DFT results

[hybrid DFT (HSE06)] α-gallium nitride, point defect Sb_N, charge +1, spin 1/2, about C1 symmetry, nucleus: Ga with 3 N at 1.92 to 1.94 Å and 1 Sb at 2.41 Å, 2.41 Å from the atom with the most spin: nuclear quadrupole coupling constant (NQCC) of gallium-69 = 19.5 MHz, asymmetry parameter η = 0.45, ∫(ρ↑ − ρ↓) dV over the atom's Voronoi cell = 0.017 electrons, integrated s spin density inside the atomic PAW sphere = -0.002 electrons, p-orbital spin population in the atom's PAW sphere = 0.004 electrons, atomic d spin population ρd (PAW sphere) = 0.006 electrons